First-principles data

r2SCAN with semicore states predicts that an O atom (bonded to 2 In, 1 Ga and 1 Zn at 1.89 to 2.43 Å) in non-crystalline In–Ga–Zn oxide with [In]:[Ga]:[Zn] = 2:3:1 (defect-free, quenched sample 5) (remark: such values missed their lab check; a learned potential made the glass) has a ¹⁷O QCC (C_Q) of -3.66 MHz.
HSE06 on r2SCAN geometries gives an O atom (neighbours Zn at 1.93 Å (which has 3 O), Zn at 1.95 Å (4 O), Zn at 1.98 Å (5 O), Zn at 2.01 Å (4 O); 2.67 Å from the defect) at an O vacancy holding one H (charge -1; as H on metal; the missing O was bonded to 1 Ga and 3 Zn; nearest metals Zn at 1.8 Å, Zn at 1.9 Å, Ga at 2.3 Å, Zn at 2.4 Å and Zn at 3.3 Å) in amorphous Ga-Zn-O with Ga:Zn = 1:2 (remark: such values missed their lab check; a learned potential made the glass; metals trap two of the electrons, and in HSE06 such forms are almost never as stable as charge +1; includes a lasting rearrangement of the glass) a ¹⁷O QCC (C_Q) of -1.51 MHz and an asymmetry parameter of the nuclear quadrupole interaction of 0.28.
HSE06 on r2SCAN geometries gives an O atom (bonded to 3 In and 1 Zn; 3.87 Å from the defect) at interstitial H (charge +1; as a hydroxyl; nearest metals Zn at 2.4 Å, In at 2.5 Å, In at 2.6 Å, In at 2.7 Å and In at 3.0 Å) in non-crystalline In–Ga–Zn oxide with [In]:[Ga]:[Zn] = 5:1:6 (remark: such values missed their lab check; a learned potential made the glass; the structure isn't a minimum in HSE06) a ¹⁷O QCC (C_Q) of 3.31 MHz.
LAK on r2SCAN geometries gives an O atom (bonded to 1 In and 2 Ga at 1.99 to 2.11 Å) in non-crystalline In–Ga–Zn oxide with [In]:[Ga]:[Zn] = 1:4:1 (defect-free, quenched sample 8) (remark: such values missed their lab check; a learned potential made the glass) a ¹⁷O QCC (C_Q) of 3.23 MHz.
HSE06 on r2SCAN geometries predicts that an O atom (bonded to 1 In, 1 Ga and 1 Zn; 2.55 Å from the defect) at interstitial H (charge -1; as a hydroxyl; nearest metals In at 2.5 Å, Zn at 2.6 Å, In at 2.7 Å, In at 2.7 Å and Zn at 2.8 Å) in non-crystalline In–Ga–Zn oxide with [In]:[Ga]:[Zn] = 1:2:1 (remark: such values missed their lab check; a learned potential made the glass; it may ionize in a larger cell; metals trap two of the electrons, and in HSE06 such forms are almost never as stable as charge +1; includes a lasting rearrangement of the glass; the sign means little, as η is near 1) has a ¹⁷O QCC (C_Q) of 3.87 MHz.
r2SCAN with semicore states gives an O atom (bonded to 1 In and 3 Zn at 1.98 to 2.16 Å) in amorphous In-Zn-O with In:Zn = 1:3 (defect-free, quenched sample 5) (remark: such values missed their lab check; a learned potential made the glass) a ¹⁷O QCC (C_Q) of -1.96 MHz.
HSE06 on r2SCAN geometries gives an O atom (bonded to 2 Ga and 1 Zn; 3.54 Å from the defect) at interstitial H (charge +1; as a hydroxyl; nearest metals Ga at 2.4 Å, Ga at 2.4 Å, Zn at 2.5 Å, Zn at 2.6 Å and Zn at 2.9 Å) in amorphous Ga-Zn-O with Ga:Zn = 1:1 (remark: such values missed their lab check; a learned potential made the glass; the sign means little, as η is near 1) a ¹⁷O QCC (C_Q) of -4.87 MHz.
r2SCAN with semicore states predicts that an O atom (bonded to 3 Ga at 1.81 to 1.94 Å) (the higher in coupling of 2 such) in amorphous In-Ga-O with In:Ga = 1:5 (defect-free, quenched sample 3) (remark: such values missed their lab check; a learned potential made the glass) has a ¹⁷O QCC (C_Q) of 6.38 MHz.
HSE06 on r2SCAN geometries predicts that an O atom (bonded to 2 In and 1 Zn; 3.02 Å from the defect) at an O vacancy holding two H (charge +2; as one H on metal and a hydroxyl; the missing O was bonded to 2 In, 1 Ga and 1 Zn; nearest metals In at 2.2 Å, Zn at 2.2 Å, In at 2.3 Å, Ga at 2.3 Å and In at 3.4 Å) in non-crystalline In–Ga–Zn oxide with [In]:[Ga]:[Zn] = 5:1:3 (remark: such values missed their lab check; a learned potential made the glass) has a ¹⁷O QCC (C_Q) of 5.23 MHz.
HSE06 on r2SCAN geometries gives an O atom (bonded to 4 In; 3.57 Å from the defect) at interstitial H (charge -1; as a hydroxyl; nearest metals In at 2.5 Å, In at 2.6 Å, In at 2.8 Å, In at 2.9 Å and In at 3.0 Å) in amorphous In2O3 (remark: such values missed their lab check; a learned potential made the glass; it may ionize in a larger cell; metals trap two of the electrons, and in HSE06 such forms are almost never as stable as charge +1; includes a lasting rearrangement of the glass) a ¹⁷O QCC (C_Q) of 1.18 MHz.
r2SCAN with semicore states gives an O atom (bonded to 3 In at 2.01 to 2.07 Å) in non-crystalline In–Ga–Zn oxide with [In]:[Ga]:[Zn] = 10:1:1 (defect-free, quenched sample 7) (remark: such values missed their lab check; a learned potential made the glass) a ¹⁷O QCC (C_Q) of 5.52 MHz.
LAK on r2SCAN geometries predicts that an O atom (bonded to 1 In and 2 Ga at 1.83 to 2.15 Å) in amorphous In-Ga-O with In:Ga = 2:1 (defect-free, quenched sample 5) (remark: such values missed their lab check; a learned potential made the glass; the sign means little, as η is near 1) has a ¹⁷O QCC (C_Q) of -3.97 MHz.
LAK on r2SCAN geometries gives an O atom (bonded to 2 Ga and 2 Zn; 3.22 Å from the defect) at an O vacancy holding one H (charge -1; as H on metal; the missing O was bonded to 2 Ga and 1 Zn; nearest metals Ga at 1.5 Å, Ga at 1.6 Å, Zn at 2.0 Å, Ga at 3.5 Å and Zn at 3.5 Å) in non-crystalline In–Ga–Zn oxide with [In]:[Ga]:[Zn] = 1:3:2 (remark: such values missed their lab check; a learned potential made the glass; metals trap two of the electrons, and in HSE06 such forms are almost never as stable as charge +1) a ¹⁷O QCC (C_Q) of 2.13 MHz.
LAK on r2SCAN geometries gives an O atom (bonded to 1 Ga and 3 Zn; 3.34 Å from the defect) at an O vacancy with one H 3.2 Å away (charge -1; as H on metal; the missing O was bonded to 3 In and 1 Ga; the metals nearest to the vacant site are Zn at 1.4 Å, In at 1.8 Å, In at 2.3 Å, Ga at 3.0 Å and Ga at 3.5 Å) in underdense amorphous InGaZnO4 of density 5.53 g/cm³ (remark: such values missed their lab check; a learned potential made the glass; metals trap two of the electrons, and in HSE06 such forms are almost never as stable as charge +1; includes a lasting rearrangement of the glass) a ¹⁷O QCC (C_Q) of 2.69 MHz.
HSE06 on r2SCAN geometries gives an O atom (bonded to 3 In; to 3 In and 1 Zn without the defect; 3.60 Å from the defect) at two interstitial H from a split H2 (charge 0; as one H on metal and a hydroxyl; the metals nearest to either H are Zn at 1.6 Å, Zn at 1.7 Å, In at 2.6 Å, Zn at 2.6 Å and In at 2.6 Å) in amorphous In-Zn-O with In:Zn = 2:1 (remark: such values missed their lab check; a learned potential made the glass) a ¹⁷O QCC (C_Q) of 4.53 MHz.
DFT (r2SCAN) gives an O atom (neighbours Zn at 1.94 Å (which has 4 O), Zn at 1.95 Å (3 O), Zn at 2.02 Å (4 O), Zn at 2.11 Å (4 O); 3.54 Å from the defect) at an O vacancy holding one H (charge -1; as H on metal; the missing O was bonded to 1 In and 3 Zn; nearest metals Zn at 1.9 Å, Zn at 2.0 Å, Zn at 2.1 Å, In at 2.6 Å and Zn at 3.1 Å) in amorphous In-Zn-O with In:Zn = 1:5 (remark: such values missed their lab check; a learned potential made the glass; metals trap two of the electrons, and in HSE06 such forms are almost never as stable as charge +1) a ¹⁷O QCC (C_Q) of -2.08 MHz and an asymmetry parameter of the nuclear quadrupole interaction of 0.77.
DFT (r2SCAN) predicts that an O atom (bonded to 3 In and 1 Ga; 3.95 Å from the defect) at interstitial H (charge -1; as a hydroxyl; nearest metals Zn at 2.6 Å, Ga at 2.7 Å, In at 2.7 Å, In at 2.7 Å and Zn at 3.1 Å) in non-crystalline In–Ga–Zn oxide with [In]:[Ga]:[Zn] = 2:1:1 (remark: such values missed their lab check; a learned potential made the glass; it may ionize in a larger cell; metals trap two of the electrons, and in HSE06 such forms are almost never as stable as charge +1) has a ¹⁷O QCC (C_Q) of -2.52 MHz and an asymmetry parameter of the nuclear quadrupole interaction of 0.61.
r2SCAN with semicore states gives an O atom (bonded to 1 Ga and 2 Zn at 1.79 to 1.98 Å) in amorphous Ga-Zn-O with Ga:Zn = 2:1 (defect-free, quenched sample 7) (remark: such values missed their lab check; a learned potential made the glass) a ¹⁷O QCC (C_Q) of -4.43 MHz.
DFT (r2SCAN) predicts that an O atom (bonded to 4 In; 2.92 Å from the defect) at an O vacancy (charge +2; the missing O was bonded to 3 In; nearest metals In at 2.5 Å, In at 2.6 Å, In at 2.6 Å, In at 3.4 Å and In at 3.4 Å) in amorphous In-Zn-O with In:Zn = 5:1 (remark: such values missed their lab check; a learned potential made the glass; the sign means little, as η is near 1) has a ¹⁷O QCC (C_Q) of 3.74 MHz and an asymmetry parameter of the nuclear quadrupole interaction of 0.93.
LAK on r2SCAN geometries predicts that an O atom (bonded to 2 In, 1 Ga and 1 Zn at 2.07 to 2.16 Å) in non-crystalline In–Ga–Zn oxide with [In]:[Ga]:[Zn] = 3:2:1 (defect-free, quenched sample 3) (remark: such values missed their lab check; a learned potential made the glass) has a ¹⁷O QCC (C_Q) of 2.48 MHz.
HSE06 on r2SCAN geometries predicts that an O atom (bonded to 3 In and 1 Ga; to 2 In and 2 Ga without the defect; 2.82 Å from the defect) at interstitial H (charge -1; as a hydroxyl; nearest metals Ga at 2.3 Å, In at 2.6 Å, In at 2.8 Å, Ga at 3.0 Å and In at 3.3 Å) in amorphous In-Ga-O with In:Ga = 3:1 (remark: such values missed their lab check; a learned potential made the glass; the structure isn't a minimum in HSE06; it may ionize in a larger cell; metals trap two of the electrons, and in HSE06 such forms are almost never as stable as charge +1; includes a lasting rearrangement of the glass) has a ¹⁷O QCC (C_Q) of -3.61 MHz.
DFT (r2SCAN) predicts that an O atom (bonded to 3 Ga; 2.85 Å from the defect) at an O vacancy (charge +2; the missing O was bonded to 3 Ga; nearest metals Ga at 2.0 Å, Ga at 2.2 Å, Ga at 2.6 Å, Ga at 3.1 Å and Ga at 3.4 Å) in amorphous-phase Ga2O3 (remark: such values missed their lab check; a learned potential made the glass) has a ¹⁷O QCC (C_Q) of 4.85 MHz and an asymmetry parameter of the nuclear quadrupole interaction of 0.67.
LAK on r2SCAN geometries predicts that an O atom (bonded to 2 In and 2 Zn at 1.94 to 2.27 Å) in amorphous In-Zn oxide (In:Zn = 1:1) (defect-free, quenched sample 5) (remark: such values missed their lab check; a learned potential made the glass; the sign means little, as η is near 1) has a ¹⁷O QCC (C_Q) of -0.84 MHz.
LAK on r2SCAN geometries gives an O atom (bonded to 1 Ga and 3 Zn; 2.68 Å from the defect) at an O vacancy (charge 0; the missing O was bonded to 2 Ga and 1 Zn; nearest metals Ga at 1.5 Å, Ga at 1.5 Å, Zn at 2.1 Å, Zn at 3.0 Å and Zn at 3.4 Å) in amorphous Ga-Zn-O with Ga:Zn = 1:5 (remark: such values missed their lab check; a learned potential made the glass) a ¹⁷O QCC (C_Q) of 2.50 MHz.